Calculated properties

cubic La2O3 in Ia-3, Si on O's site; hybrid DFT (HSE06) (remark: this charge state isn't settled); minimum Si–O interatomic distance in charge state +6 1.63 Å; displacement of Si from the lattice site in charge state +6 2.54 Å; minimum Si–O interatomic distance in charge state +5 1.63 Å; displacement of Si from the lattice site in charge state +5 2.59 Å; minimum Si–O interatomic distance in charge state +4 1.68 Å; displacement of Si from the lattice site in charge state +4 2.56 Å